First-principles data

the gas-phase dissociative ionization e⁻ + Pt(CO)2 → Pt(CO) + CO⁺ + 2 e⁻
functional: PBE0-D3(BJ)//ωB97X-D3(BJ)
remark: not checked against measurements
thermodynamic threshold energy at 0 K: 16.17 eV

the gas-phase ion-pair formation e⁻ + ScH3 → ScH2⁺ + H⁻ + e⁻
functional: r2SCAN-D4//ωB97X-D3(BJ)
remark: not checked against measurements; a ground state's spin is unsure
thermodynamic threshold energy at 0 K: 8.95 eV

gas-phase DEA reaction TaBr$_2$ + e⁻ → TaBr + Br⁻
functional: B2GP-PLYP-D3(BJ)//ωB97X-D3(BJ)
remark: not checked against measurements; includes a large, rough spin-orbit shift; a ground state's spin is unsure; spin-contaminated
thermodynamic threshold energy at 0 K: 1.32 eV

the gas-phase dissociative electron attachment e⁻ + ZrF(OH)2 → ZrF(OH) + OH⁻
functional: CCSD(T)//ωB97X-D3(BJ)
remark: not checked against measurements; a ground state's spin is unsure
thermodynamic threshold energy at 0 K: 4.03 eV

the gas-phase ion-pair formation e⁻ + Mo(cod) → Mo⁻ + cod⁺ + e⁻, cod: 1,5-cyclooctadiene
functional: PBE0-D3(BJ)//ωB97X-D3(BJ)
remark: not checked against measurements
thermodynamic threshold energy at 0 K: 9.76 eV

electron-induced loss of a singly charged chlorine cation from gas-phase AsCl$_2$(NCO) leaving neutral AsCl(NCO) and 2 free electrons
functional: PBE0-D3(BJ)//ωB97X-D3(BJ)
remark: not checked against measurements
thermodynamic threshold energy at 0 K: 16.15 eV

gas-phase DEA reaction FeOBr + e⁻ → FeBr + O⁻
functional: r2SCAN-D4//ωB97X-D3(BJ)
remark: not checked against measurements; a ground state's spin is unsure
thermodynamic threshold energy at 0 K: 3.62 eV

gas-phase dissociative electron attachment e⁻ + TeCl(OiPr) → TeCl⁻ + OiPr
functional: ωB97M-V//ωB97X-D3(BJ)
remark: not checked against measurements
thermodynamic threshold energy at 0 K: -0.05 eV

gas-phase dissociative ionization e⁻ + HfCpH3 → HfCpH2 + H⁺ + 2 e⁻
functional: B2GP-PLYP-D3(BJ)//ωB97X-D3(BJ)
remark: not checked against measurements
thermodynamic threshold energy at 0 K: 16.88 eV

the gas-phase dissociative ionization e⁻ + RhH(CO) → RhH⁺ + CO + 2 e⁻
functional: PBE0-D3(BJ)//ωB97X-D3(BJ)
remark: not checked against measurements
thermodynamic threshold energy at 0 K: 10.63 eV

gas-phase dissociative electron attachment e⁻ + GeCl2(OiPr) → GeCl(OiPr)⁻ + Cl
functional: r2SCAN-D4//ωB97X-D3(BJ)
remark: not checked against measurements
thermodynamic threshold energy at 0 K: 1.17 eV

the gas-phase dissociative ionization e⁻ + SnMe3(tBu) → SnMe3 + tBu⁺ + 2 e⁻
functional: r2SCAN-D4//ωB97X-D3(BJ)
remark: not checked against measurements
thermodynamic threshold energy at 0 K: 9.00 eV